Simulation summary

| Crystal | Space group | System | Theory | Remark | Result |
|---|---|---|---|---|---|
| amorphous indium gallium oxide with an atomic In:Ga ratio of 3:1 | - | O atom (bonded to 2 In and 1 Ga at 1.85 to 2.22 Å), non-defective cell, melt-quench realization 5 | HSE06 on r2SCAN geometries | such values missed their lab check; a learned potential made the glass | ¹⁷O NMR quadrupolar coupling parameter C_Q 5.91 MHz |
| beta-gallium oxide | - | Be(Ga)–Ge(Ga) complex, charge +1, spin 1/2, on the Ga site with 4 O at a mean 1.84 Å and the Ga site with 4 O at a mean 1.84 Å, about C1 symmetry, nucleus: Ga with 6 O at 1.94 to 2.09 Å, 4.17 Å from the atom with the most spin | PBEsol on HSE06 geometries | the isotropic part lacks core polarization | isotropic hyperfine parameter a(⁶⁹Ga) -10.6 MHz; b(⁶⁹Ga) (axial hf term, A∥ = a + 2b) 0.23 MHz |
| Si3Ge (P-4m2) with a substitutional Te concentration of 2.5×10²⁰/cm³ (0.694% of Si lattice sites) | - | ordered alloy, neutral dopants (periodic supercell), site neighbored by 2 Si and 2 Ge, pristine r2SCAN lattice, site symmetry mm2, spin-orbit coupling excluded | LAK on r2SCAN geometries | not checked against measurements; another form is close in energy, and other methods may prefer it; its carriers are neither clearly free nor bound | calculated energy gap change due to doping, between the band edges of host character -0.025 eV |
| Ru | P63/mmc | cleavage through a sheet of Ta on Ru sites in the (0001) plane, 5.26 Ta per nm² or 1 per 3 primitive cells of the plane, neutral cell, cut between atomic planes 2.13 Å apart | r2SCAN+rVV10 on r2SCAN geometries | not checked against measurements | change in unrelaxed cleavage energy per Ta atom with respect to the pristine crystal -0.22 eV; σ_max of the rigid traction–separation curve (estimated at the r²SCAN peak position) 40.4 GPa; relative change in maximum cleavage stress with respect to the pristine crystal, estimated at the separation where the r²SCAN traction peaks -3.8 % |